Calculated properties

With rev-vdW-DF2, we obtain for the surface reaction PF2_ads → PF_ads + F_ads on single-crystal Ru(0001) (remark: this method missed its lab check) a forward barrier E_a,fwd, referenced to the adsorbed reactant of 0.62 eV.